Computed values

| crystal | system | functional | result |
|---|---|---|---|
| the reactant complex of the gas-phase oxidative addition RuH2(PF3)3 + SiH2Cl2 → RuH2(SiH2Cl)Cl(PF3)3 | singlet | ωB97X-D3(BJ) | r_Si–Cl (bond cleaved in the reaction) 2.05 angstrom; Si–Cl Mayer BO (bond cleaved in the reaction) 1.15; Ru–Si distance (bond formed in the reaction) 2.40 angstrom; MBO(Ru–Si) for the bond formed during the reaction 0.72; Ru–Cl distance (bond formed in the reaction) 3.67 angstrom; MBO(Ru–Cl) for the bond formed during the reaction 0.00 |
| TS of the ligand exchange IrCl(CO)3(g) + Si2H6(g) → IrH(CO)3(g) + SiH3SiH2Cl(g) | singlet path, step 2 of 2 | ωB97X-D3(BJ) | Si–Cl distance (bond formed in the reaction) 2.28 angstrom; MBO(Si–Cl) for the bond formed during the reaction 0.76 |
| product complex of the gas-phase ligand exchange ReCl5 + SiH3N(CH3)2 → Re(N(CH3)2)Cl4 + SiH3Cl | triplet | ωB97X-D3(BJ) | Si–Cl distance (bond formed in the reaction) 2.07 angstrom; MBO(Si–Cl) for the bond formed during the reaction 1.05 |
| ScCl3···Si2Cl6 precursor complex on the gas-phase silylation pathway to Sc(SiCl3)Cl2 + SiCl4 | singlet | ωB97X-D3(BJ) | Si–Cl distance (bond formed in the reaction) 3.53 angstrom; MBO(Si–Cl) for the bond formed during the reaction 0.04 |
| TS of the ligand exchange GeH2Cl2(g) + SiH4(g) → GeH3Cl(g) + SiH3Cl(g) | singlet path | ωB97X-D3(BJ) | distance between the Si and Cl atoms of the bond being made 2.52 angstrom; Mayer bond order between the bond-forming Si and Cl atoms 0.48 |
| gas-phase RhCl3 + SiH(CH3)3 ligand-exchange product complex before dissociation into RhHCl2 and SiCl(CH3)3 | singlet | ωB97X-D3(BJ) | Si–Cl distance (bond formed in the reaction) 2.15 angstrom; MBO(Si–Cl) for the bond formed during the reaction 0.81 |
| TS of the ligand exchange ZrHCl3(g) + SiH4(g) → ZrH2Cl2(g) + SiH3Cl(g) | singlet path | ωB97X-D3(BJ) | distance between the Si and Cl atoms of the bond being made 2.30 angstrom; Mayer bond order between the bond-forming Si and Cl atoms 0.71 |
| TS of the ligand exchange CrO2Cl2(g) + SiH2I2(g) → CrO2ClI(g) + SiH2ClI(g) | singlet path | ωB97X-D3(BJ) | distance between the Si and Cl atoms of the bond being made 2.27 angstrom; Mayer bond order between the bond-forming Si and Cl atoms 0.72 |
| transition state of the gas-phase oxidative addition Ru(cod)(CO)2 + SiH2Cl2 → Ru(SiH2Cl)(cod)Cl(CO)2 | singlet path; cod: 1,5-cyclooctadiene | ωB97X-D3(BJ) | length of the breaking Si–Cl bond 2.18 angstrom; bond order (Mayer) of the Si–Cl bond undergoing cleavage 0.81; distance between the Ru and Si atoms of the bond being made 2.66 angstrom; Mayer bond order between the bond-forming Ru and Si atoms 0.43; distance between the Ru and Cl atoms of the bond being made 2.47 angstrom; Mayer bond order between the bond-forming Ru and Cl atoms 0.50 |
| reactant complex of the gas-phase reaction HfCl4 + Si(OH)3(Si(OH)3) → Hf(Si(OH)3)Cl3 + SiCl(OH)3 | singlet; second reactant: a molecular model of an oxygen vacancy, which is an Si-Si bond; surface modeled: silica | ωB97X-D3(BJ) | Si–Cl distance (bond formed in the reaction) 3.15 angstrom; MBO(Si–Cl) for the bond formed during the reaction 0.09 |
| first transition state in the aqueous cleavage of the Si-Cl bond of Si(SiH3)3-Cl (a cluster model of silicon after a halogen's etch) by HF | 1 further explicit water, etchant at 1 mol/L, associative path; at this point: Si-F forms and H transfer | B3LYP-D4/C-PCM | length of the Si–Cl bond to the leaving group 2.337 angstrom; imaginary frequency magnitude 202 cm-1; internuclear distance of the nascent Si–F bond 2.060 angstrom; attack angle relative to the bond to the leaving group 179 degrees |